DFT results

[r2SCAN+rVV10] C6H38B2MgN18 (R-3): atomic volume = 8.2 A^3/atom
[r²SCAN] intermetallic FeNiPt (Cc, #9): atomic volume = 12.8 A^3/atom